Computed values

formula; system; theory; remark; nuclear quadrupole coupling constant C_Q of ¹⁷O [MHz]
amorphous phase of In-Ga-Zn-O with 4:1:1 cation stoichiometry; O atom (bonded to 3 In and 1 Zn at 1.99 to 2.23 Å), quenched, defect-free, sample ID 6; HSE06 on r²SCAN geometries; "such values missed their lab check; a learned potential made the glass"; -2.44